Simulation summary

formula & system & theory & remark & result \\
\hline
EtCpH adsorbed on Si-terminated NiSi2(111) precovered with 13.0 Si per nm² & 1.15 nm² cell, EtCpH: 1-ethylcyclopentadiene & rev-vdW-DF2 & this method missed its lab check on clean surfaces; the surface itself rearranges & adsorption energy ΔE$_{ads}$ (exothermic negative) -1.66 eV; change in E$_{ads}$ with respect to the pristine surface (positive = less strongly bound) -0.20 eV \\
clean Ni(111) single-crystal surface & ordered monolayer of the alkyne C10H18 (R-C≡CH → RCC* + ½ H2, R = octyl) & BEEF-vdW on rev-vdW-DF2 geometries & this kind of calculation missed its lab check & grafting density σ with minimum energy per molecule (σ = 3.85, 4.81 or 5.5) 4.81 molecules/nm² \\